Computed values

Calculations on the hexagonal Hf<sub>4</sub>GaAsN<sub>2</sub> (11-20) surface (space group P-6m2) (6.6 Å slab) with DFT-r2SCAN yield a mean distance to the nearest neighbour of 2.272 Å, a distance between the film's outermost nuclei of 5.817 Å and a shortest distance between two atoms of 2.104 Å.
Calculations on the cubic MgZrPtPd (110) surface (space group F-43m) (6.9 Å slab) with DFT-r2SCAN yield a mean distance to the nearest neighbour of 2.731 Å, a distance between the film's outermost nuclei of 4.953 Å and a shortest distance between two atoms of 2.658 Å.
Calculations on the (100) surface of Zr3SiN (space group Cmcm) (6.9 Å film) with DFT-r2SCAN yield a mean distance to the nearest neighbour of 2.297 Å, a distance between the film's outermost nuclei of 5.308 Å and a shortest distance between two atoms of 2.146 Å.
With DFT-PBEsol, we obtain for the (100) surface of V2CoNi2Si4 (space group I4mm) (5.7 Å film) a mean distance to the nearest neighbour of 2.285 Å, a distance between the film's outermost nuclei of 4.299 Å and a shortest distance between two atoms of 2.151 Å.
With DFT-r2SCAN, we obtain for the monoclinic Y<sub>2</sub>ZnSn (010) surface (space group P2<sub>1</sub>/m) (8.4 Å slab) a mean distance to the nearest neighbour of 2.851 Å, a distance between the film's outermost nuclei of 6.492 Å and a shortest distance between two atoms of 2.703 Å.
Calculations on the orthorhombic Ti<sub>3</sub>AlO (110) surface (space group Cmcm) (11.6 Å slab) with DFT-r2SCAN yield a mean distance to the nearest neighbour of 2.173 Å, a distance between the film's outermost nuclei of 10.41 Å and a shortest distance between two atoms of 1.939 Å.
Calculations on the TiSi2-type RuAl<sub>2</sub> (100) surface (8.2 Å slab) with DFT-r2SCAN yield a mean distance to the nearest neighbour of 2.486 Å, a distance between the film's outermost nuclei of 7.156 Å and a shortest distance between two atoms of 2.430 Å.
With DFT-PBEsol, we obtain for the (111) face of nickel (Ni) (12.0 Å slab) a mean distance to the nearest neighbour of 2.433 Å, a distance between the film's outermost nuclei of 9.941 Å and a shortest distance between two atoms of 2.426 Å.
Calculations on the monoclinic NbWMo (001) surface (space group C2/m) (9.0 Å slab) with DFT-r2SCAN yield a mean distance to the nearest neighbour of 2.660 Å, a distance between the film's outermost nuclei of 8.110 Å and a shortest distance between two atoms of 2.608 Å.
With DFT-r2SCAN, we obtain for the tetragonal Ca<sub>4</sub>In<sub>2</sub>O (001) surface (space group I4<sub>1</sub>/amd) (13.7 Å slab) a mean distance to the nearest neighbour of 2.654 Å, a distance between the film's outermost nuclei of 11.98 Å and a shortest distance between two atoms of 2.336 Å.
Calculations on a two-dimensional crystal of trigonal NbSn<sub>2</sub>S<sub>6</sub> (space group P-31m) (N = 3 layers) with r2SCAN+D3(BJ) yield a mean distance to the nearest neighbour of 2.479 Å, a height between the outermost atoms of 14.59 Å and a mean spacing of the layers of 5.869 Å.
Calculations on a slab cut parallel to the (100) plane of NbPd (thickness: approx. 9 Å, indexing: ordered cell, substitution: Ta for outermost Nb) with DFT-PBEsol yield a mean distance to the nearest neighbour of 2.666 Å, a height between the outermost atoms of 6.747 Å and a distance from a replaced site to the nearest atom of the rest of the film of 2.654 Å.
With DFT-r2SCAN, we obtain for the tetragonal Sc<sub>2</sub>NiAl<sub>4</sub>Ge<sub>2</sub> (101) surface (space group I4/mmm) (7.8 Å slab) a mean distance to the nearest neighbour of 2.534 Å, a distance between the film's outermost nuclei of 7.111 Å and a shortest distance between two atoms of 2.376 Å.
With DFT-r2SCAN, we obtain for the (100) surface of BaAu2InBi (space group I-4m2) (4.7 Å film) a mean distance to the nearest neighbour of 2.883 Å, a distance between the film's outermost nuclei of 2.917 Å and a shortest distance between two atoms of 2.768 Å.
Calculations on the cubic Mg<sub>6</sub>In<sub>2</sub>N (111) surface (space group Fm-3m) (20.4 Å slab) with DFT-r2SCAN yield a mean distance to the nearest neighbour of 2.370 Å, a distance between the film's outermost nuclei of 18.34 Å and a shortest distance between two atoms of 2.149 Å.
With DFT-HSE06, we obtain for the rhombohedral In<sub>3</sub>Al<sub>2</sub>Sb<sub>5</sub> (11-20) surface (space group R3m) (6.8 Å slab) a mean distance to the nearest neighbour of 2.725 Å, a distance between the film's outermost nuclei of 5.209 Å and a shortest distance between two atoms of 2.641 Å.